r²SCAN+rVV10 predicts that the reaction SiCl2(g) + Cl* → SiCl3* (insertion in a surface bond) at a surface Si atom on Cl-covered Si(111) (1.15 nm² cell) has a Si-Si distance at the transition state (a bond that the reaction forms) of 2.78 Å, a Si-Cl distance at the transition state (a bond that the reaction forms) of 2.30 Å, a Si-Cl distance at the transition state (a bond that the reaction breaks) of 2.27 Å and a lower bound on the transition state's imaginary frequency of 128 cm-1.